{"compound": "hexagonal La2O3", "space_group": "P-3m1", "system": "Ni on La's site, charge -2, spin 1/2, about C1 symmetry, nucleus: Ni with 3 O at 1.94 to 2.10 Å and 2 La at 3.00 to 3.02 Å, part of the defect and with the most spin", "method": "PBEsol on HSE06 geometries", "remark": "transition-metal guests' couplings missed their lab check; much of the isotropic part may be the PAW potential's error; the orbital term is left out, and may be large", "isotropic ⁶¹Ni hyperfine interaction [MHz]": 7.00}
{"compound": "Al(N(CH₃)₂)(CH₃)₂/Al-terminated D0₂₃-ZrAl₃(110)", "method": "rev-vdW-DF2", "remark": "this method missed its lab check on binding energies; some starts fell apart, so it may be short-lived", "harmonic Gibbs free energy of adsorption at 10 Pa and 200 °C [eV]": -0.44, "harmonic Gibbs free energy of adsorption at 10 Pa and 300 °C [eV]": -0.13, "harmonic Gibbs free energy of adsorption at 10 Pa and 400 °C [eV]": 0.18}